DFT results

## InAl5AsSb5 (P3m1), at 3 GPa
HSE06 results
atomic volume: 28 Å3/atom

## SrNi2Al (R-3m)
PET-OMat-S (machine-learned potential) results
atomic volume: 20 Å3/atom

## NbV2Al3 (C2/m)
HSE06 results
atomic volume: 15 Å3/atom

## MgCuAl (Imma), at 15 GPa
vdW-DF2 results
atomic volume: 14 Å3/atom

## Er2O2S (P-3m1, #164)
r²SCAN results
atomic volume: 16 Å3/atom

## Al4GaSb5 (Cm, #8)
PBEsol results
atomic volume: 29 Å3/atom

## TaLuS4 (P2/c, #13)
MACE-MPA-0 (machine-learned potential) results
atomic volume: 21 Å3/atom

## Sn3AgEu (I4mm, #107)
PET-OMat-S (machine-learned potential) results
atomic volume: 28 Å3/atom

## HgCd3Te4 (P-43m, #215)
PBEsol results
atomic volume: 34 Å3/atom

## MoVF6 (R-3, #148), +0.75% uniaxial deformation along [11-20]
PBEsol results
atomic volume: 13 Å3/atom

## LaAuInGa2 (C2)
OFR2 results
atomic volume: 22 Å3/atom

## Zn2Hg4STe5 (P3m1)
PBEsol results
atomic volume: 31 Å3/atom